compound, case, functional, remark, change in electron barrier height on polarisation reversal (pointing away from the electrode minus towards it) [eV]
wurtzite Al₀.₆₇Sc₀.₃₃N(0001) thin-film capacitor with its top and bottom Pt(111) electrodes shorted together, "8 cation planes thick, ordered alloy with zigzag chains of the rarer cation, fcc Pt strained to fit the film, single domain, with 1/3 F added for each outermost cation at its top interface, at the bottom electrode", PBEsol on r2SCAN+rVV10 geometries, the same calculation in r2SCAN+rVV10 missed its lab check; an interface reacted; includes any change in the interface's bonding, -0.43
polar Pca2_1 Hf₀.₅Zr₀.₅O₂(001) slab between the Ti faces of two TiB₂(0001) electrodes shorted together, "film thickness 8 cation planes, chemically ordered alloy, AlB₂-structured TiB₂ strained in-plane to match the film, atomically sharp interfaces, single-domain state, P measured from cubic fluorite", spin-polarized r2SCAN+rVV10 on geometries relaxed without spin, "the same calculation in r2SCAN+rVV10 missed its lab check; a band edge is near the Fermi level in r2SCAN+rVV10, so carriers may spill into the film; electrons in the film probably pin an interface's barrier; includes any change in the interface's bonding", 0.74